First-principles data

SnSi₄C₅ [#156] (-1.2% biaxial strain in the (0001) plane) was studied in GW (G0W0@PBE), where its calculated E_g equals 1.20 eV.
Ge₂BiSc₃Te₈ [#6] was studied in HSE, where its calculated E_g equals 0.47 eV.
Within HSE06@PBE, gallium nitride [#194] is found to have a calculated E_g of 2.46 eV. Experimentally, GaN (2H, P63mc) has a band gap of 3.39 eV (300 K).
Within GGA-PBE, titanium dioxide [#152] (+0.5% uniaxial strain along [11-20]) is found to have a calculated E_g of 3.36 eV. Experimentally, unstrained TiO2 (anatase, I41/amd) has a band gap of 3.2 eV (bulk value).